Computed values

1. O vacancy near the Al2O3/In-terminated InP(001) interface, 5.8 Å into the amorphous Al2O3 from interface 2, the lower cation-terminated (001) face of InP against Al2O3, at a site bonded to 3 Al: HSE06 hybrid DFT (remark: one site in one model; shallow levels aren't counted; a nearby site is lower; a lower state of another sort isn't counted; a lower structure may be missing) thermodynamically stable charge state for E_F at the InP valence band maximum 2 e, stable charge q at the InP conduction-band edge Fermi level position 0.00 e